Simulation summary

formula, space group, theory, result, experiment
inverse spinel zinc orthostannate, "Imma, orthorhombic", Boltzmann equation in the hybrid HSE06, wave-like tunneling fraction of κL at 300 K from the Boltzmann transport equation with HSE06 3.54 %; κL anisotropy (max/min) at 300 K from the HSE06 phonon BTE 1.33; lowest directional lattice thermal conductivity at 300 K from the Boltzmann transport equation with HSE06 10.83 W/(m K); average phonon linewidth as a percentage of frequency at 300 K from a BTE calculation at the HSE06 level 2.26 %; directionally averaged HSE06 κL at 300 K 12.1 W/(m K), -
CaBe2P2, "P-3m1, trigonal", Boltzmann equation in the hybrid HSE06, wave-like tunneling fraction of κL at 300 K from the Boltzmann transport equation with HSE06 0.51 %; κL anisotropy (max/min) at 300 K from the HSE06 phonon BTE 1.62; lowest directional lattice thermal conductivity at 300 K from the Boltzmann transport equation with HSE06 17.15 W/(m K); average phonon linewidth as a percentage of frequency at 300 K from a BTE calculation at the HSE06 level 0.63 %; directionally averaged HSE06 κL at 300 K 24.28 W/(m K), -
pyrochlore yttrium pyrogermanate, -, Boltzmann equation in the hybrid HSE06, wave-like tunneling fraction of κL at 300 K from the Boltzmann transport equation with HSE06 9.66 %; κL anisotropy (max/min) at 300 K from the HSE06 phonon BTE 1.00; lowest directional lattice thermal conductivity at 300 K from the Boltzmann transport equation with HSE06 6.33 W/(m K); average phonon linewidth as a percentage of frequency at 300 K from a BTE calculation at the HSE06 level 2.48 %; directionally averaged HSE06 κL at 300 K 6.33 W/(m K), -
Ga2Si2O7, "P21/c, monoclinic", Boltzmann equation in the hybrid HSE06, wave-like tunneling fraction of κL at 300 K from the Boltzmann transport equation with HSE06 3.61 %; κL anisotropy (max/min) at 300 K from the HSE06 phonon BTE 1.29; lowest directional lattice thermal conductivity at 300 K from the Boltzmann transport equation with HSE06 8.56 W/(m K); average phonon linewidth as a percentage of frequency at 300 K from a BTE calculation at the HSE06 level 1.52 %; directionally averaged HSE06 κL at 300 K 10.08 W/(m K), -
Pb3GeO5, "P21, monoclinic", Boltzmann equation in the hybrid HSE06, "wave-like tunneling fraction of κL at 300 K from the Boltzmann transport equation with HSE06 39.93 %; κL anisotropy (max/min) at 300 K from the HSE06 phonon BTE 1.33; κL along the lowest-κL direction (HSE06, 300 K) 0.665 W/(m K); average phonon linewidth as a percentage of frequency at 300 K from a BTE calculation at the HSE06 level 7.61 %; direction-averaged lattice thermal conductivity κ_lat at 300 K from the HSE06 phonon BTE 0.74 W/(m K)", -
Cu2GaBS4, "I-4, tetragonal", Boltzmann equation in the hybrid HSE06, wave-like tunneling fraction of κL at 300 K from the Boltzmann transport equation with HSE06 1.97 %; κL anisotropy (max/min) at 300 K from the HSE06 phonon BTE 1.05; lowest directional lattice thermal conductivity at 300 K from the Boltzmann transport equation with HSE06 5.83 W/(m K); average phonon linewidth as a percentage of frequency at 300 K from a BTE calculation at the HSE06 level 1.99 %; directionally averaged HSE06 κL at 300 K 5.94 W/(m K), -
CuZn2AlSe4, "I-42m, tetragonal", Boltzmann equation in the hybrid HSE06, "wave-like tunneling fraction of κL at 300 K from the Boltzmann transport equation with HSE06 1.67 %; κL anisotropy (max/min) at 300 K from the HSE06 phonon BTE 1.09; κL along the lowest-κL direction (HSE06, 300 K) 7.45 W/(m K); average phonon linewidth as a percentage of frequency at 300 K from a BTE calculation at the HSE06 level 1.49 %; direction-averaged lattice thermal conductivity κ_lat at 300 K from the HSE06 phonon BTE 7.68 W/(m K)", -
beta-Ge3N4, P63/m, Boltzmann equation in the hybrid HSE06, wave-like tunneling fraction of κL at 300 K from the Boltzmann transport equation with HSE06 0.29 %; κL anisotropy (max/min) at 300 K from the HSE06 phonon BTE 2.61; lowest directional lattice thermal conductivity at 300 K from the Boltzmann transport equation with HSE06 43.00 W/(m K); average phonon linewidth as a percentage of frequency at 300 K from a BTE calculation at the HSE06 level 0.21 %; directionally averaged HSE06 κL at 300 K 66.0 W/(m K), -
CuAlTe2, I-42d, Boltzmann equation in the hybrid HSE06, "wave-like tunneling fraction of κL at 300 K from the Boltzmann transport equation with HSE06 1.24 %; κL anisotropy (max/min) at 300 K from the HSE06 phonon BTE 1.02; κL along the lowest-κL direction (HSE06, 300 K) 8.34 W/(m K); average phonon linewidth as a percentage of frequency at 300 K from a BTE calculation at the HSE06 level 1.09 %; direction-averaged lattice thermal conductivity κ_lat at 300 K from the HSE06 phonon BTE 8.39 W/(m K)", thermal conductivity 0.0325 W/(cm K) (chalcopyrite)
A-type lanthana, -, Boltzmann equation in the hybrid HSE06, "wave-like tunneling fraction of κL at 300 K from the Boltzmann transport equation with HSE06 9.07 %; maximum-to-minimum directional phonon thermal conductivity ratio at 300 K from HSE06 1.06; κL along the lowest-κL direction (HSE06, 300 K) 3.26 W/(m K); mean relative phonon linewidth at 300 K (HSE06) 4.7 %; direction-averaged lattice thermal conductivity κ_lat at 300 K from the HSE06 phonon BTE 3.38 W/(m K)", -
CuZnGaSe3, Cm, Boltzmann equation in the hybrid HSE06, "wave-like tunneling fraction of κL at 300 K from the Boltzmann transport equation with HSE06 1.00 %; κL anisotropy (max/min) at 300 K from the HSE06 phonon BTE 1.23; lowest directional lattice thermal conductivity at 300 K from the Boltzmann transport equation with HSE06 6.16 W/(m K); average phonon linewidth as a percentage of frequency at 300 K from a BTE calculation at the HSE06 level 1.90 %; direction-averaged lattice thermal conductivity κ_lat at 300 K from the HSE06 phonon BTE 6.90 W/(m K); orientation-averaged phonon thermal conductivity at 300 K for a crystallite size of 20 nm, calculated with the HSE06 hybrid functional 1.81 W/(m K)", -
karrooite (MgTi2O5), Cmcm, Boltzmann equation in the hybrid HSE06, wave-like tunneling fraction of κL at 300 K from the Boltzmann transport equation with HSE06 7.63 %; κL anisotropy (max/min) at 300 K from the HSE06 phonon BTE 1.20; lowest directional lattice thermal conductivity at 300 K from the Boltzmann transport equation with HSE06 9.15 W/(m K); mean relative phonon linewidth at 300 K (HSE06) 2.9 %; directionally averaged HSE06 κL at 300 K 9.93 W/(m K), -
ordered Sn0.5Si0.5O2, "I-4, tetragonal", Boltzmann equation in the hybrid HSE06, wave-like tunneling fraction of κL at 300 K from the Boltzmann transport equation with HSE06 6.70 %; κL anisotropy (max/min) at 300 K from the HSE06 phonon BTE 1.43; lowest directional lattice thermal conductivity at 300 K from the Boltzmann transport equation with HSE06 2.04 W/(m K); average phonon linewidth as a percentage of frequency at 300 K from a BTE calculation at the HSE06 level 3.86 %; directionally averaged HSE06 κL at 300 K 2.63 W/(m K), -
MgHgTe2, R3m, Boltzmann equation in the hybrid HSE06, "wave-like tunneling fraction of κL at 300 K from the Boltzmann transport equation with HSE06 2.71 %; κL anisotropy (max/min) at 300 K from the HSE06 phonon BTE 1.39; κL along the lowest-κL direction (HSE06, 300 K) 2.01 W/(m K); average phonon linewidth as a percentage of frequency at 300 K from a BTE calculation at the HSE06 level 4.01 %; direction-averaged lattice thermal conductivity κ_lat at 300 K from the HSE06 phonon BTE 2.53 W/(m K)", -
Y3O4Cl, Cmcm, Boltzmann equation in the hybrid HSE06, wave-like tunneling fraction of κL at 300 K from the Boltzmann transport equation with HSE06 9.44 %; average phonon linewidth as a percentage of frequency at 300 K from a BTE calculation at the HSE06 level 3.11 %; directionally averaged HSE06 κL at 300 K 3.9 W/(m K), -
Ba2CaP2, "P21/c, monoclinic", Boltzmann equation in the hybrid HSE06, "wave-like tunneling fraction of κL at 300 K from the Boltzmann transport equation with HSE06 22.48 %; maximum-to-minimum directional phonon thermal conductivity ratio at 300 K from HSE06 1.21; κL along the lowest-κL direction (HSE06, 300 K) 0.77 W/(m K); mean relative phonon linewidth at 300 K (HSE06) 3.1 %; direction-averaged lattice thermal conductivity κ_lat at 300 K from the HSE06 phonon BTE 0.87 W/(m K)", -